Calculated properties

According to PBEsol+SOC, ordered Sn$_{0.4}$Si$_{0.4}$Ge$_{0.2}$ (#160) (-0.8% uniaxial strain along [0001]) has a density of electronic states g(E) within roughly 0.2 eV on either side of the Fermi level of 0.048 states/eV per atom.
At the SevenNet-l3i5+D3(BJ) (machine-learned potential) level, Ca$_4$Nb$_2$O$_9$ (#176) shows a V/N of 14.0 A^3/atom.
At the PET-MAD-S 1.6 (machine-learned potential) level, Pt$_7$Al (#225) (remark: without LO-TO splitting) shows an ω$_{max}$(Γ) of 212 cm-1.
According to GGA-PBEsol, BaPdAgIn (R3m) has a minimum optical phonon frequency ω$_{min}$ at the Γ point (imaginary modes negative) of 56.95 cm-1, an ab-plane electron-phonon resistivity at 300 K of 15.29 μΩ-cm, a phonon resistivity ρ$_{ph}$ parallel to c at T = 300 K of 72.36 μΩ-cm, an e-ph coupling constant of 0.427 and a mean free path l$_e$ of conduction electrons at 300 K of 7.361 nm.
At the GGA-PBEsol level, CsRb₂KS₂ (No. 115) (uniaxial strain ε = +2.4% along [100]) shows a calculated minimum direct energy gap of 2.039 eV.
At the GGA-PBEsol level, SrCu2 (I41/amd) shows an E$_{form}$ of 0.00 eV/atom.
According to HSE06 hybrid DFT, TlPN$_2$ (#227) (on the lattice of CsPN2) has a minimum optical phonon frequency ω$_{min}$ at the Γ point (imaginary modes negative) of -127.6 cm-1.
At the vdW-DF3-opt1 level, Sc$_2$PbHfO$_6$ (#146) shows a calculated minimum direct energy gap of 3.149 eV.
According to GGA-PBEsol, MoRu$_4$Co (#146) (+0.8% biaxial strain in the (0001) plane) has a minimum optical phonon frequency ω$_{min}$ at the Γ point (imaginary modes negative) of 151.3 cm-1.
According to MACE-MPA-0 (machine-learned potential), MgSc$_2$Hf (#123) has a minimum optical phonon frequency ω$_{min}$ at the Γ point (imaginary modes negative) of 129.0 cm-1.
At the GGA-PBEsol level, ZrRuRhGa (#216) (+1.12% shear strain between [110] and [001]) (remark: without LO-TO splitting) shows an ω$_{max}$(Γ) of 217 cm-1.
At the vdW-DF3-opt1 level, Ti$_2$HfRh$_3$ (#123) shows a calculated VBM–CBM gap of 0.00 eV.